DFT results

trigonal In2TaTi3 (space group P-3m1, no. 164) by DFT (PBEsol) => volume 18 Å³/atom
monoclinic Mg2Sr4Sb3As (space group Cm, no. 8) by WC => volume 32 Å³/atom
Nb2Cu3 (space group Immm) by DFT (PBEsol) => volume 14 Å³/atom
Z-phase CrTaN (space group P4/nmm, no. 129) by hybrid DFT (HSE06) => volume 11 Å³/atom
monoclinic CdCu2GeSeSTe2 (space group Cm, no. 8) by PET-OMat-S (machine-learned potential) => volume 26 Å³/atom
hexagonal YAl2 (yttrium dialuminide) (space group P6/mmm, no. 191), (0001) in-plane biaxial strain of +1% by DFT (LDA) => volume 20 Å³/atom
In2PtAg (space group P4/mmm) by SCAN+rVV10 => volume 18 Å³/atom
monoclinic Al3CuSc2 (space group Cm, no. 8) by r2SCAN+SOC => volume 18 Å³/atom